First-principles data

## antiperovskite InHo₃N, (211) face
r2SCAN results
surface formation energy: 1.5 J m⁻²

## rhombohedral Ga₂In₂HgAs₄S in R3m
r²SCAN+rVV10 results
net magnetization: 0.0 μ_B/atom

## cubic InAg₂Mg in Fm-3m
r2SCAN results
cell volume per atom: 19 Å³/atom

## ZnPo in F-43m
HSE06 results
remark: without spin-orbit coupling
calculated bandgap energy: 0.5 eV

## tetragonal Mo₃B₂ in P4/mbm
phonons alone in r²SCAN, at 300 K results
electron mean free path λ at room temperature (r2SCAN, with any SOC correction): 4.5 nm
phonon contribution to the electrical resistivity at room temperature at the r2SCAN level, with any spin-orbit coupling (SOC) correction included: 21.53 μΩ·cm

## tetragonal Ti₃HfPb₄O₁₂ in I4mm
HSE06 results
cell volume per atom: 14 Å³/atom

## orthorhombic Ta₂Sr₅O₁₀ in Cmc2₁, (110) face
r2SCAN results
surface formation energy: 0.9 J m⁻²

## rhombohedral HfMgO₃ in R-3, temperature: 300
Boltzmann equation in the hybrid HSE06 results
mean phonon thermal conductivity at room temperature from Boltzmann transport with the HSE06 hybrid functional: 8.51 W/m·K
κL along the lowest-κL direction (HSE06, 300 K): 8.30 W/m·K
ratio of largest to smallest principal lattice thermal conductivity at room temperature from the phonon Boltzmann equation at the HSE06 level: 1.03
mean ratio of phonon linewidth to phonon frequency at room temperature from the Boltzmann equation with HSE06 force constants: 1.86 %
off-diagonal fraction κOD/κL at room temperature from phonon Boltzmann transport at the HSE06 level: 3.85 %

## Mg2InAsN4 in Pmn21, (110) surface
r2SCAN results
surface formation energy: 1.5 J m⁻²

## tetragonal Pt₅Pd₂Mg in I4/mmm
r²SCAN+rVV10 results
cell volume per atom: 15 Å³/atom

## orthorhombic Al₄NiSr in Cmcm
phonons alone in PBEsol, at 300 K results
electron mean free path λ (300 K): 9.6 nm

## V2AlB6 in P6/mmm, (30-32) surface
r2SCAN results
work function φ: 4.5 eV

## orthorhombic ZnMg₃Li in Cmcm
r2SCAN results
ρel-ph (T = 300 K, lowest-resistivity direction): 6.38 μΩ·cm

## monoclinic AlTlSiO₄ in P2₁/c
a fit to the RPA's screening (on r²SCAN's bands) results
reciprocal screening length: 1.29 Å⁻¹

## monoclinic TlRb₃O₃ in P2₁/c
HSE06 results
calculated minimum direct band gap: 2.92 eV

## orthorhombic WTa in Cmmm
r²SCAN+rVV10 results
principal plasma energy ratio ħω_p,mid/ħω_p,max: 0.98
flat-surface solar absorptance: 35 %
daylight transmittance at a film thickness of 10 nm: 20 %
plasmonic FOM (−Re ε/Im ε) at 1064 nm: 1.18
reflectance (1064 nm): 79 %
1064 nm reflectivity contrast between light polarizations: 4 points